When monoclinic copper germanium sulfide (element: Li) is calculated with r2SCAN+rVV10, the calculated Eg after Li filling is 1.07 eV.